Calculated properties

* a-In–Ga–Zn–O with cation ratio In:Ga:Zn = 1:3:2, O atom (neighbours Ga at 1.88 Å (which has 4 O), Ga at 1.93 Å (5 O), Zn at 1.93 Å (4 O)), defect-free quenched configuration #1, spectral broadening 1 eV, measured ZnO peak used as the energy calibration standard: LAK with a full core hole on r2SCAN geometries (remark: such values missed their lab check; a learned potential made the glass) onset of the O K-edge absorption (where the cross-section reaches 0.25 Mb) 532.69 eV, centroid of the O K-edge absorption (over 528 to 548 eV) 538.66 eV, peak energy of the O K-edge absorption (the only peak) 534.4 eV
* a-In–Ga–Zn–O with cation ratio In:Ga:Zn = 4:2:3, O atom (neighbours Ga at 1.89 Å (which has 4 O), Zn at 1.98 Å (4 O), Zn at 2.01 Å (4 O), Zn at 2.03 Å (5 O)), defect-free quenched configuration #2, spectral broadening 1 eV, measured ZnO peak used as the energy calibration standard: r2SCAN with a full core hole (remark: such values missed their lab check; a learned potential made the glass) onset of the O K-edge absorption (where the cross-section reaches 0.25 Mb) 532.50 eV, centroid of the O K-edge absorption (over 528 to 548 eV) 538.56 eV, peak energy of the O K-edge absorption (1st of 2 peaks) 534.8 eV, peak energy of the O K-edge absorption (2nd of 2 peaks) 538.0 eV
* amorphous In-Ga-Zn oxide (In:Ga:Zn = 4:1:1), O atom (neighbours Ga at 1.82 Å (which has 4 O), In at 2.11 Å (6 O), In at 2.34 Å (6 O)), defect-free, quenched sample 3, 1 eV broadening, energy scale calibrated to ZnO's measured peak: r2SCAN with half a core hole (remark: such values missed their lab check; a learned potential made the glass) onset of the O K-edge absorption (where the cross-section reaches 0.25 Mb) 531.31 eV, centroid of the O K-edge absorption (over 528 to 548 eV) 538.52 eV, peak energy of the O K-edge absorption (1st of 3 peaks) 533.4 eV, peak energy of the O K-edge absorption (2nd of 3 peaks) 537.8 eV, peak energy of the O K-edge absorption (3rd of 3 peaks) 546.1 eV
* a-In–Ga–Zn–O with cation ratio In:Ga:Zn = 2:1:2, O atom (neighbours Zn at 1.95 Å (which has 5 O), Zn at 2.10 Å (5 O), Zn at 2.11 Å (5 O), In at 2.22 Å (6 O)), defect-free quenched configuration #3, spectral broadening 1 eV, measured ZnO peak used as the energy calibration standard: r2SCAN with a full core hole (remark: such values missed their lab check; a learned potential made the glass) onset of the O K-edge absorption (where the cross-section reaches 0.25 Mb) 531.66 eV, centroid of the O K-edge absorption (over 528 to 548 eV) 538.45 eV, peak energy of the O K-edge absorption (1st of 4 peaks) 533.9 eV, peak energy of the O K-edge absorption (2nd of 4 peaks) 538.0 eV, peak energy of the O K-edge absorption (3rd of 4 peaks) 539.7 eV, peak energy of the O K-edge absorption (4th of 4 peaks) 543.7 eV
* melt-quenched amorphous InGaZnO₄ (quench rate 270 K/ps), O atom (neighbours Ga at 1.81 Å (which has 4 O), Ga at 1.82 Å (4 O), Zn at 2.00 Å (4 O); 2.37 Å from the defect) at an O vacancy (charge +2; the missing O was bonded to 1 In, 1 Ga and 1 Zn; nearest metals Zn at 2.0 Å, In at 2.3 Å, Ga at 2.5 Å, Zn at 3.1 Å and In at 3.3 Å), broadening of 1 eV, energy axis shifted so the ZnO peak matches experiment: LAK with a full core hole on r2SCAN geometries (remark: such values missed their lab check; a learned potential made the glass) onset of the O K-edge absorption (where the cross-section reaches 0.25 Mb) 532.45 eV, centroid of the O K-edge absorption (over 528 to 548 eV) 538.79 eV, peak energy of the O K-edge absorption (1st of 2 peaks) 535.1 eV, peak energy of the O K-edge absorption (2nd of 2 peaks) 541.4 eV
* a-In-Ga-O (cation ratio In:Ga = 3:1), O atom (of a hydroxyl; neighbours In at 2.18 Å (which has 5 O), In at 2.25 Å (5 O), In at 2.29 Å (6 O); H at 1.007 Å; 1.01 Å from the defect) at interstitial H (charge +1; as a hydroxyl; nearest metals In at 2.5 Å, In at 2.7 Å, In at 2.7 Å, Ga at 2.8 Å and Ga at 2.9 Å), broadening of 1 eV, energy axis shifted so the ZnO peak matches experiment: r2SCAN with a full core hole (remark: such values missed their lab check; a learned potential made the glass; includes a lasting rearrangement of the glass) onset of the O K-edge absorption (where the cross-section reaches 0.25 Mb) 533.33 eV, centroid of the O K-edge absorption (over 528 to 548 eV) 539.37 eV, peak energy of the O K-edge absorption (1st of 3 peaks) 534.5 eV, peak energy of the O K-edge absorption (2nd of 3 peaks) 537.8 eV, peak energy of the O K-edge absorption (3rd of 3 peaks) 540.1 eV
* amorphous In-Ga-Zn oxide (In:Ga:Zn = 5:1:6), O atom (neighbours Ga at 1.83 Å (which has 4 O), Zn at 2.05 Å (4 O), Zn at 2.08 Å (5 O), In at 2.25 Å (6 O)), defect-free, quenched sample 2, 1 eV broadening, energy scale calibrated to ZnO's measured peak: r2SCAN with half a core hole (remark: such values missed their lab check; a learned potential made the glass) onset of the O K-edge absorption (where the cross-section reaches 0.25 Mb) 532.40 eV, centroid of the O K-edge absorption (over 528 to 548 eV) 538.78 eV, peak energy of the O K-edge absorption (1st of 2 peaks) 535.2 eV, peak energy of the O K-edge absorption (2nd of 2 peaks) 537.7 eV
* a-In–Ga–Zn–O with cation ratio In:Ga:Zn = 1:1:2, O atom (neighbours Ga at 1.86 Å (which has 4 O), Zn at 1.96 Å (4 O), In at 2.08 Å (6 O)), quenched structure 4 without defects, reorganized into a lower-energy form, spectrum broadened by 1 eV, energy scale aligned using the measured ZnO peak: r2SCAN with a full core hole (remark: such values missed their lab check; a learned potential made the glass) onset of the O K-edge absorption (where the cross-section reaches 0.25 Mb) 532.21 eV, centroid of the O K-edge absorption (over 528 to 548 eV) 538.38 eV, peak energy of the O K-edge absorption (1st of 2 peaks) 534.5 eV, peak energy of the O K-edge absorption (2nd of 2 peaks) 542.1 eV
* a-In–Ga–Zn–O with cation ratio In:Ga:Zn = 1:3:6, mean spectrum of 8 random O atoms, defect-free quenched configuration #2, spectral broadening 1 eV, measured ZnO peak used as the energy calibration standard: r2SCAN with a full core hole (remark: such values missed their lab check; a learned potential made the glass) onset of the O K-edge absorption (where the cross-section reaches 0.25 Mb) 532.45 eV, centroid of the O K-edge absorption (over 528 to 548 eV) 538.57 eV, peak energy of the O K-edge absorption (the only peak) 534.9 eV
* a-In-Ga-O (cation ratio In:Ga = 1:1), O atom (neighbours In at 2.08 Å (which has 5 O), In at 2.14 Å (6 O), In at 2.18 Å (6 O)), defect-free quenched configuration #1, spectral broadening 1 eV, measured ZnO peak used as the energy calibration standard: LAK with a full core hole on r2SCAN geometries (remark: such values missed their lab check; a learned potential made the glass) onset of the O K-edge absorption (where the cross-section reaches 0.25 Mb) 530.95 eV, centroid of the O K-edge absorption (over 528 to 548 eV) 538.24 eV, peak energy of the O K-edge absorption (1st of 3 peaks) 532.4 eV, peak energy of the O K-edge absorption (2nd of 3 peaks) 535.2 eV, peak energy of the O K-edge absorption (3rd of 3 peaks) 538.7 eV
* amorphous In-Zn oxide (In:Zn = 1:3), O atom (neighbours Zn at 1.91 Å (which has 3 O), Zn at 2.00 Å (4 O), Zn at 2.01 Å (4 O), In at 2.14 Å (5 O); 3.08 Å from the defect) at an O vacancy (charge +2; the missing O was bonded to 2 In and 2 Zn; nearest metals In at 2.2 Å, Zn at 2.5 Å, Zn at 2.5 Å, In at 2.7 Å and In at 3.2 Å), 1 eV broadening, energy scale calibrated to ZnO's measured peak: r2SCAN with half a core hole (remark: such values missed their lab check; a learned potential made the glass) onset of the O K-edge absorption (where the cross-section reaches 0.25 Mb) 531.65 eV, centroid of the O K-edge absorption (over 528 to 548 eV) 538.83 eV, peak energy of the O K-edge absorption (1st of 3 peaks) 533.8 eV, peak energy of the O K-edge absorption (2nd of 3 peaks) 540.2 eV, peak energy of the O K-edge absorption (3rd of 3 peaks) 542.1 eV
* a-In–Ga–Zn–O with cation ratio In:Ga:Zn = 5:1:3, O atom (neighbours In at 2.11 Å (which has 6 O), In at 2.12 Å (6 O), In at 2.21 Å (6 O)), defect-free quenched configuration #1, spectral broadening 1 eV, measured ZnO peak used as the energy calibration standard: r2SCAN with a full core hole (remark: such values missed their lab check; a learned potential made the glass) onset of the O K-edge absorption (where the cross-section reaches 0.25 Mb) 531.06 eV, centroid of the O K-edge absorption (over 528 to 548 eV) 538.55 eV, peak energy of the O K-edge absorption (1st of 4 peaks) 532.7 eV, peak energy of the O K-edge absorption (2nd of 4 peaks) 539.5 eV, peak energy of the O K-edge absorption (3rd of 4 peaks) 544.3 eV, peak energy of the O K-edge absorption (4th of 4 peaks) 547.4 eV
* a-In–Ga–Zn–O with cation ratio In:Ga:Zn = 10:1:1, O atom (neighbours In at 2.15 Å (which has 6 O), In at 2.17 Å (5 O), In at 2.26 Å (6 O), In at 2.42 Å (6 O)), defect-free quenched configuration #3, spectral broadening 1 eV, measured ZnO peak used as the energy calibration standard: r2SCAN with a full core hole (remark: such values missed their lab check; a learned potential made the glass) onset of the O K-edge absorption (where the cross-section reaches 0.25 Mb) 531.33 eV, centroid of the O K-edge absorption (over 528 to 548 eV) 537.90 eV, peak energy of the O K-edge absorption (1st of 4 peaks) 533.3 eV, peak energy of the O K-edge absorption (2nd of 4 peaks) 537.8 eV, peak energy of the O K-edge absorption (3rd of 4 peaks) 541.3 eV, peak energy of the O K-edge absorption (4th of 4 peaks) 544.8 eV
* a-In-Zn-O (cation ratio In:Zn = 1:1), O atom (neighbours Zn at 1.93 Å (which has 5 O), In at 2.12 Å (6 O), In at 2.15 Å (6 O), In at 2.27 Å (6 O)), defect-free quenched configuration #3, spectral broadening 1 eV, measured ZnO peak used as the energy calibration standard: LAK with a full core hole on r2SCAN geometries (remark: such values missed their lab check; a learned potential made the glass) onset of the O K-edge absorption (where the cross-section reaches 0.25 Mb) 531.98 eV, centroid of the O K-edge absorption (over 528 to 548 eV) 538.46 eV, peak energy of the O K-edge absorption (1st of 3 peaks) 533.6 eV, peak energy of the O K-edge absorption (2nd of 3 peaks) 537.6 eV, peak energy of the O K-edge absorption (3rd of 3 peaks) 541.4 eV
* amorphous In-Ga-Zn oxide (In:Ga:Zn = 1:1:4), O atom (neighbours Zn at 2.08 Å (which has 4 O), Zn at 2.12 Å (5 O), In at 2.15 Å (6 O), In at 2.18 Å (6 O)), defect-free, quenched sample 2, 1 eV broadening, energy scale calibrated to ZnO's measured peak: r2SCAN with half a core hole (remark: such values missed their lab check; a learned potential made the glass) onset of the O K-edge absorption (where the cross-section reaches 0.25 Mb) 531.28 eV, centroid of the O K-edge absorption (over 528 to 548 eV) 538.37 eV, peak energy of the O K-edge absorption (1st of 3 peaks) 533.5 eV, peak energy of the O K-edge absorption (2nd of 3 peaks) 537.0 eV, peak energy of the O K-edge absorption (3rd of 3 peaks) 539.9 eV
* a-In–Ga–Zn–O with cation ratio In:Ga:Zn = 3:1:2, O atom (neighbours Ga at 1.90 Å (which has 4 O), Zn at 2.03 Å (4 O), Zn at 2.05 Å (4 O), In at 2.32 Å (5 O)), defect-free quenched configuration #3, spectral broadening 1 eV, measured ZnO peak used as the energy calibration standard: r2SCAN with a full core hole (remark: such values missed their lab check; a learned potential made the glass) onset of the O K-edge absorption (where the cross-section reaches 0.25 Mb) 532.38 eV, centroid of the O K-edge absorption (over 528 to 548 eV) 538.17 eV, peak energy of the O K-edge absorption (the only peak) 533.9 eV
* a-In–Ga–Zn–O with cation ratio In:Ga:Zn = 2:2:1, O atom (of a hydroxyl; neighbours In at 2.17 Å (which has 6 O), In at 2.24 Å (6 O), In at 2.28 Å (6 O); H at 0.988 Å; 0.99 Å from the defect) at interstitial H (charge +1; as a hydroxyl; nearest metals In at 2.3 Å, Ga at 2.6 Å, In at 2.6 Å, In at 2.7 Å and Ga at 2.9 Å), broadening of 1 eV, energy axis shifted so the ZnO peak matches experiment: r2SCAN with half a core hole (remark: such values missed their lab check; a learned potential made the glass) onset of the O K-edge absorption (where the cross-section reaches 0.25 Mb) 533.20 eV, centroid of the O K-edge absorption (over 528 to 548 eV) 540.00 eV, peak energy of the O K-edge absorption (1st of 3 peaks) 535.3 eV, peak energy of the O K-edge absorption (2nd of 3 peaks) 540.2 eV, peak energy of the O K-edge absorption (3rd of 3 peaks) 541.9 eV
* a-In–Ga–Zn–O with cation ratio In:Ga:Zn = 2:1:1, O atom (neighbours Ga at 1.92 Å (which has 5 O), In at 2.08 Å (6 O), In at 2.11 Å (6 O)), defect-free quenched configuration #4, spectral broadening 1 eV, measured ZnO peak used as the energy calibration standard: LAK with a full core hole on r2SCAN geometries (remark: such values missed their lab check; a learned potential made the glass) onset of the O K-edge absorption (where the cross-section reaches 0.25 Mb) 531.34 eV, centroid of the O K-edge absorption (over 528 to 548 eV) 538.78 eV, peak energy of the O K-edge absorption (1st of 4 peaks) 533.4 eV, peak energy of the O K-edge absorption (2nd of 4 peaks) 538.6 eV, peak energy of the O K-edge absorption (3rd of 4 peaks) 540.2 eV, peak energy of the O K-edge absorption (4th of 4 peaks) 544.8 eV
* In₂O₃ in the amorphous phase, O atom (of a hydroxyl; neighbours In at 2.25 Å (which has 5 O), In at 2.30 Å (6 O), In at 2.35 Å (6 O); H at 0.996 Å; 1.0 Å from the defect) at interstitial H (charge +1; as a hydroxyl; nearest metals In at 2.6 Å, In at 2.6 Å, In at 2.9 Å, In at 3.0 Å and In at 3.2 Å), broadening of 1 eV, energy axis shifted so the ZnO peak matches experiment: r2SCAN with a full core hole (remark: such values missed their lab check; a learned potential made the glass) onset of the O K-edge absorption (where the cross-section reaches 0.25 Mb) 533.18 eV, centroid of the O K-edge absorption (over 528 to 548 eV) 538.97 eV, peak energy of the O K-edge absorption (1st of 3 peaks) 534.6 eV, peak energy of the O K-edge absorption (2nd of 3 peaks) 537.6 eV, peak energy of the O K-edge absorption (3rd of 3 peaks) 539.5 eV
* a-In–Ga–Zn–O with cation ratio In:Ga:Zn = 1:2:1, O atom (neighbours Ga at 1.82 Å (which has 4 O), Zn at 1.93 Å (4 O), In at 2.18 Å (6 O), Zn at 2.37 Å (5 O)), defect-free quenched configuration #3, spectral broadening 1 eV, measured ZnO peak used as the energy calibration standard: LAK with a full core hole on r2SCAN geometries (remark: such values missed their lab check; a learned potential made the glass) onset of the O K-edge absorption (where the cross-section reaches 0.25 Mb) 532.14 eV, centroid of the O K-edge absorption (over 528 to 548 eV) 538.61 eV, peak energy of the O K-edge absorption (1st of 4 peaks) 533.5 eV, peak energy of the O K-edge absorption (2nd of 4 peaks) 535.5 eV, peak energy of the O K-edge absorption (3rd of 4 peaks) 537.7 eV, peak energy of the O K-edge absorption (4th of 4 peaks) 545.6 eV